DFT (r2SCAN) run on GeSc2SeTe3 (100) (space group Imm2, no. 44), 5.8 Å thick layer (remark: doubtful: it includes the strain energy of another functional's geometry) finished: specific surface energy = 0.15 J/m2
PW91 run on CsCl-type nickel monoaluminide (110), 10.1 Å thick layer (remark: doubtful: it includes the strain energy of another functional's geometry) finished: specific surface energy = 1.48 J/m2
PET-OMAD-S (machine-learned potential) run on In3P2As (space group P3m1), (11-20) surface, 8.5 Å film finished: specific surface energy = 0.62 J/m2
PET-OMAD-S (machine-learned potential) run on TaPbS2 (11-20) (space group P63/mmc, no. 194), 5.1 Å thick layer finished: specific surface energy = 1.08 J/m2
MACE-MPA-0 (machine-learned potential) run on pyrite-type palladium diselenide (100), 6.2 Å thick layer finished: specific surface energy = 0.17 J/m2
DFT (r2SCAN) run on vacancy-ordered double perovskite cesium hexachlorostannate (110), 14.6 Å thick layer finished: specific surface energy = 0.12 J/m2
DFT (PBEsol) run on BaIn2Al2 (space group Imm2), (010) surface, 9.5 Å film finished: specific surface energy = 0.73 J/m2
DFT (PBEsol) run on TaNb (100) (space group P21/m, no. 11), 11.2 Å thick layer finished: specific surface energy = 2.77 J/m2
PET-MAD-S 1.6 (machine-learned potential) run on W2MoGeSi5 (010) (space group Cm, no. 8), 4.6 Å thick layer finished: specific surface energy = 2.13 J/m2
DFT (PBE) run on CdHgZn2S4 (space group P3m1), (11-20) surface, 9.8 Å film (remark: doubtful: it includes the strain energy of another functional's geometry) finished: specific surface energy = 0.29 J/m2
PET-OMat-S (machine-learned potential) run on VW2CN2 (010) (space group Amm2, no. 38), 8.5 Å thick layer finished: specific surface energy = 2.56 J/m2
DFT (PBE) run on calcium metavanadate (110) (space group C2/m, no. 12), 6.9 Å thick layer finished: specific surface energy = 0.37 J/m2